Calculated properties

PtGe2 (P21/c); DFT-r2SCAN; mean Bader atomic volume of platinum: 21.4 Å^3; mean Bader atomic volume of germanium: 16.8 Å^3